Calculated properties

We ran r2SCAN+rVV10 on As2S (space group No. 2) and found that its crystal density is 4.10 g/cc and its cohesive energy of the solid is 3.10 eV per atom.
When Fe5NiAs6 (space group No. 12) is calculated with r²SCAN, the site magnetic moment (max.) is 2.57 μB, the saturation magnetisation μ_0M_s is 0.17 T, the absolute spin polarisation at the Fermi level is 9 % and the ferromagnetic stabilization energy relative to the lowest competing magnetic order is -61.9 meV per magnetic atom.
We ran r2SCAN+U on RaFeO3 (space group R-3m) and found that its ΔH_f is -2.12 eV per atom.
When PbBiO2F (space group No. 12) is calculated with r²SCAN, the ΔH_f is -1.66 eV per atom.
We ran r2SCAN+U on MnFe2F6 (space group No. 136) and found that its max. AM spin splitting is 0.37 eV, its average AM spin splitting is 0.046 eV and its E(lowest non-altermagnetic order) − E(lowest altermagnetic order) is 7.1 meV per magnetic atom.
When La2GaMoO6 (space group No. 14) is calculated with r²SCAN, the magnetic moment is 0.00 Bohr magnetons per atom.
We ran r²SCAN on CaGd2N2 (space group No. 129) and found that its ΔH_f is -1.36 eV per atom.
When Sr2As2O7 (strontium diarsenate) (space group No. 12) is calculated with HSE, the calculated minimum direct band gap is 5.64 eV.